Simulation summary

crystal & space group & theory & result \\
\hline
ErCo6Ge6 & P6/mmm & r2SCAN meta-GGA & color coordinate L* 74; a* -1; CIE b* -1; chroma C* 1 \\
Al$_2$ZnAu$_2$Y & P$\bar{3}$m1 & r2SCAN meta-GGA & small-sphere absorption in water over the 400–700 nm range 17 μm²/μm³; small-sphere absorption in water over the 700–1350 nm range 4.7 μm²/μm³ \\